HfZrCN (11-20) (P3m1, trigonal) (t_film = 8.0 Å) was studied in PBE, where its mean density of states in a window of roughly ±0.2 eV centred on EF equals 0.506 states/eV per atom. ordered Hf₀.₂₅Zr₀.₂₅Ti₀.₅N (100) (I4/mmm, tetragonal) (t_film = 4.4 Å) was studied in PBEsol, where its mean density of states in a window of roughly ±0.2 eV centred on EF equals 0.498 states/eV per atom. Within optB88-vdW, a (001) thin film of CoP (cobalt monophosphide) (ca. 11 Å thick) is found to have a mean density of states in a window of roughly ±0.2 eV centred on EF of 0.416 states/eV per atom. Within PBE, the (101) surface of ZnIn2 (I4/mcm) (8.7 Å film) is found to have a mean density of states in a window of roughly ±0.2 eV centred on EF of 0.475 states/eV per atom. Within WC, MoGeSi (I4mm, tetragonal) is found to have a mean density of states in a window of roughly ±0.2 eV centred on EF of 0.142 states/eV per atom. Within RPBE, HfTeS2 (P21/m) (remark: doubtful: the k-mesh, or the interpolation on it, may be too coarse) is found to have a mean density of states in a window of roughly ±0.2 eV centred on EF of 0.064 states/eV per atom. Within PBE, a (101) film of BaFe2As2 (about 8 Å thick, with Bi for the outermost As) (remark: doubtful: the cells may be in different spin or electronic states, so their differences needn't come from the stated change) is found to have a mean density of states in a window of roughly ±0.2 eV centred on EF of 0.628 states/eV per atom, a spin polarization ratio near the Fermi energy of -26.91 % and a maximum spin magnetic moment on a single atom of 2.557 Bohr magnetons. Hf2ZrCN2 (I4/mmm) was studied in PBE+rVV10L, where its mean density of states in a window of roughly ±0.2 eV centred on EF equals 0.252 states/eV per atom. beta-tin-type indium monoantimonide (100) (I-4m2, tetragonal) (t_film = 11.6 Å) was studied in PBEsol, where its mean density of states in a window of roughly ±0.2 eV centred on EF equals 0.365 states/eV per atom. A (111) thin film of Mg₃Lu (approx. thickness 10 Å, Sc instead of the outermost Lu) was studied in LDA, where its mean density of states in a window of roughly ±0.2 eV centred on EF equals 0.926 states/eV per atom. CdI2-type FeBr2 (P-3m1) was studied in r2SCAN+rVV10, where its mean density of states in a window of roughly ±0.2 eV centred on EF equals 0.812 states/eV per atom, its average vF equals 1.591 10⁵ m/s, its spin polarization ratio near the Fermi energy equals -100 % and its maximum spin magnetic moment on a single atom equals 3.577 Bohr magnetons. Experimentally, it has an ordered moment of 4.4 μB (CdI2 type, for Fe, extrapolated to 0 K). The (11-20) surface of Sn2Si3C2Ge3 (R3m) (7.5 Å film) was studied in r2SCAN (remark: doubtful: the average over energy may be far from the value at the Fermi level itself, and can even change the other way), where its mean density of states in a window of roughly ±0.2 eV centred on EF equals 0.233 states/eV per atom. Within PBEsol, ScVB₂ (010) (P2₁/m, monoclinic) (t_film = 4.6 Å) is found to have a mean density of states in a window of roughly ±0.2 eV centred on EF of 0.626 states/eV per atom. Within LDA, a (110) film of CdO (about 14 Å thick, with Cu for the outermost Cd) is found to have a mean density of states in a window of roughly ±0.2 eV centred on EF of 0.343 states/eV per atom. A (10-10) thin film of Re₃Co (ca. 9 Å thick) was studied in LDA, where its mean density of states in a window of roughly ±0.2 eV centred on EF equals 0.893 states/eV per atom. Within PBE, hexagonal tantalum disilicide (0001) (t_film = 4.4 Å) is found to have a mean density of states in a window of roughly ±0.2 eV centred on EF of 0.584 states/eV per atom. NbTiGe₂ (010) (Cmmm, orthorhombic) (t_film = 9.5 Å) was studied in PBE, where its mean density of states in a window of roughly ±0.2 eV centred on EF equals 0.697 states/eV per atom. Within PBEsol, orthorhombic manganese monophosphide (001) (t_film = 8.8 Å) is found to have a mean density of states in a window of roughly ±0.2 eV centred on EF of 0.657 states/eV per atom, a spin polarization ratio near the Fermi energy of -35.64 % and a maximum spin magnetic moment on a single atom of 2.334 Bohr magnetons. NiCo₂SiGe (11-20) (P3m1, trigonal) (t_film = 5.7 Å) was studied in PBEsol, where its mean density of states in a window of roughly ±0.2 eV centred on EF equals 1.010 states/eV per atom. Within r2SCAN, Ta₂WSi₆ (C222, orthorhombic) is found to have a mean density of states in a window of roughly ±0.2 eV centred on EF of 0.264 states/eV per atom. The (11-20) surface of Ti2CN (R-3m) (7.5 Å film) was studied in LDA, where its mean density of states in a window of roughly ±0.2 eV centred on EF equals 0.368 states/eV per atom. BaAl4 (I4/mmm) was studied in r2SCAN, where its mean density of states in a window of roughly ±0.2 eV centred on EF equals 0.246 states/eV per atom. Within r2SCAN, the (100) surface of Cu3Al (Pmmn) (8.3 Å film) is found to have a mean density of states in a window of roughly ±0.2 eV centred on EF of 0.353 states/eV per atom. The (111) surface of Ag (Fm-3m) (4.8 Å film) was studied in PBE, where its mean density of states in a window of roughly ±0.2 eV centred on EF equals 0.303 states/eV per atom. Within r2SCAN, the (11-20) surface of CrMoCN (P-6m2) (4.2 Å film) (remark: doubtful) is found to have a mean density of states in a window of roughly ±0.2 eV centred on EF of 0.746 states/eV per atom. Within revPBE, a (111) thin film of Ag₃Au (approx. thickness 9 Å, Sb instead of the outermost Au) (remark: doubtful) is found to have a mean density of states in a window of roughly ±0.2 eV centred on EF of 0.495 states/eV per atom. Within r2SCAN, ordered Zr₀.₅Ti₀.₅Si (Pmn2₁, orthorhombic) is found to have a mean density of states in a window of roughly ±0.2 eV centred on EF of 0.263 states/eV per atom. Within BLYP, a (111) thin film of Rb₂SbCl₆ (approx. thickness 12 Å, Cs instead of the outermost Rb) is found to have a mean density of states in a window of roughly ±0.2 eV centred on EF of 0.383 states/eV per atom. Within LDA, HfZrNbN₃ (010) (Imm2, orthorhombic) (t_film = 6.7 Å) is found to have a mean density of states in a window of roughly ±0.2 eV centred on EF of 0.322 states/eV per atom. Within PBE, CaFeCoP₂ (100) (I-4m2, tetragonal) (t_film = 3.8 Å) (remark: doubtful) is found to have a mean density of states in a window of roughly ±0.2 eV centred on EF of 0.954 states/eV per atom. Within PBE, Mo₂CoS₄ (100) (C2/m, monoclinic) (t_film = 11.3 Å) is found to have a mean density of states in a window of roughly ±0.2 eV centred on EF of 0.626 states/eV per atom. A (001) thin film of Ta₂NbGe₆ (~14 Å slab cut parallel to {0001} of the hexagonal parent structure, with Hf occupying the outermost Ta sites) was studied in optB86b-vdW, where its mean density of states in a window of roughly ±0.2 eV centred on EF equals 0.518 states/eV per atom.